First-principles data

We ran rev-vdW-DF2 on BaSnO₂ [#99] (on the lattice of PbSnO2) and found that its mean nearest-neighbor separation is 2.252 Å and its mean bond length between the Ba site and its 4 nearest neighbours is 2.524 Å.
We ran DFT-PBEsol on CoNi3Si8 [C2/m] (+1.5% uniaxial strain along [010], other dimensions held) and found that its mean nearest-neighbor separation is 2.308 Å, its d_min(Si–first shell) is 2.293 Å and its maximum first-shell bond length around silicon is 2.709 Å.
We ran DFT-PBEsol on GaAlNSb [P3m1] (on the lattice of GaAlNAs) and found that its mean nearest-neighbor separation is 2.075 Å and its mean bond length between the Sb site and its 4 nearest neighbours is 2.487 Å.
When CdSnS₂ [#25] (on the lattice of PbSnS2) is calculated with DFT-PBEsol, the mean nearest-neighbor separation is 2.705 Å and the mean bond length between the Cd site and its 6 nearest neighbours is 2.940 Å.
When MoSeTe [#187] (+3.6% biaxial strain in the (0001) plane, other dimensions held) is calculated with rev-vdW-DF2, the mean nearest-neighbor separation is 2.666 Å, the d_min(Se–first shell) is 2.599 Å and the maximum first-shell bond length around selenium is 2.599 Å.
We ran DFT-r2SCAN on Ru3Si2 [P-6m2] (on the lattice of Ru3Ge2) and found that its mean nearest-neighbor separation is 2.455 Å and its average first-shell bond length around the Si site is 2.590 Å.
When molybdenum mononitride [#194] (+2.4% uniaxial strain along [0001], other dimensions held) is calculated with DFT-r2SCAN, the mean nearest-neighbor separation is 2.178 Å, the d_min(N–first shell) is 2.155 Å and the maximum first-shell bond length around nitrogen is 2.246 Å.
When CaSrBi [Imm2] (on the lattice of BaSrBi) is calculated with DFT-PBEsol, the mean nearest-neighbor separation is 3.505 Å and the average first-shell bond length around the Ca site is 3.638 Å.
We ran DFT (LDA) on IrCo₄Ni₂ [#8] (+5.4% shear strain between [100] and [010]) and found that its mean nearest-neighbor separation is 2.396 Å, its d_min(Ir–first shell) is 2.452 Å and its maximum first-shell bond length around iridium is 2.552 Å.
When HfGeSi₂O₈ [#6] (+3% biaxial strain in the (010) plane, other dimensions held) is calculated with DFT-PBEsol, the mean nearest-neighbor separation is 1.880 Å, the d_min(Hf–first shell) is 2.011 Å and the maximum first-shell bond length around hafnium is 2.183 Å.
When Cu₂MnGaSe₄ [#82] (+1% uniaxial strain along [001], other dimensions held) is calculated with DFT-PBEsol, the mean nearest-neighbor separation is 2.397 Å, the d_min(Ga–first shell) is 2.435 Å and the maximum first-shell bond length around gallium is 2.435 Å.
We ran DFT-r2SCAN on MgHg2SeTe2 [P3m1] (+1.5% shear strain between [0001] and [11-20]) and found that its mean nearest-neighbor separation is 2.715 Å, its d_min(Te–first shell) is 2.779 Å and its maximum first-shell bond length around tellurium is 2.838 Å.
We ran DFT-PBEsol on Ti2MoGeSi5 [Cm] (on the lattice of MoW2GeSi5) and found that its mean nearest-neighbor separation is 2.594 Å and its mean bond length between the Ti site and its 10 nearest neighbours is 2.631 Å.
When Ga₆PAs₅ [#8] (-2.25% biaxial strain in the (001) plane, other dimensions held) is calculated with DFT-PBE, the mean nearest-neighbor separation is 2.408 Å, the d_min(Ga–first shell) is 2.363 Å and the maximum first-shell bond length around gallium is 2.469 Å.
We ran DFT-r2SCAN on ZrNbIr₂ [#6] (on the lattice of ZrNbNi2) and found that its mean nearest-neighbor separation is 2.545 Å and its mean bond length between the Ir site and its 9 nearest neighbours is 2.666 Å.
We ran DFT-PBE on ZrRuPtSi2 [I-4m2] (on the lattice of ZrRuNiSi2) and found that its mean nearest-neighbor separation is 2.433 Å and its mean bond length between the Pt site and its 4 nearest neighbours is 2.356 Å.
We ran DFT-PBE on NbN [Fm-3m] (on the lattice of HfN) and found that its mean nearest-neighbor separation is 2.267 Å and its mean bond length between the Nb site and its 6 nearest neighbours is 2.267 Å.
We ran DFT-PBEsol on WMoN2 [P63/mmc] (+1.6% biaxial strain in the (0001) plane, other dimensions held) and found that its mean nearest-neighbor separation is 2.179 Å, its d_min(W–first shell) is 2.214 Å and its maximum first-shell bond length around tungsten is 2.214 Å.
When GeSiO₄ [#5] (+2.4% uniaxial strain along [100], other dimensions held) is calculated with DFT-PBE, the mean nearest-neighbor separation is 1.684 Å, the d_min(O–first shell) is 1.625 Å and the maximum first-shell bond length around oxygen is 1.771 Å.
We ran DFT-PBEsol on AlNb3 [Fm-3m] (on the lattice of AlW3) and found that its mean nearest-neighbor separation is 2.713 Å and its mean bond length between the Nb site and its 8 nearest neighbours is 2.713 Å.
When Zn₃CTe [#47] (on the lattice of Zn3CSe) is calculated with DFT (LDA), the mean nearest-neighbor separation is 2.110 Å and the mean bond length between the Te site and its 4 nearest neighbours is 2.552 Å.
We ran DFT-PBE on Mg₄ZnS₂Te₃ [#8] (on the lattice of Cd4ZnS2Te3) and found that its mean nearest-neighbor separation is 2.641 Å and its mean bond length between the Mg site and its 4 nearest neighbours is 2.713 Å.
When CeAu₄Si₂ [#65] (+3% biaxial strain in the (100) plane, other dimensions held) is calculated with DFT-PBE, the mean nearest-neighbor separation is 2.625 Å, the d_min(Si–first shell) is 2.415 Å and the maximum first-shell bond length around silicon is 2.580 Å.
We ran DFT-PBEsol on a sheet of GeSe and found that its mean nearest-neighbor separation is 2.504 Å, its vertical distance between the top and bottom atoms is 2.646 Å, its a-axis length is 3.942 Å, its b lattice parameter is 4.056 Å and its mean bond length between the Se site and its 3 nearest neighbours is 2.615 Å.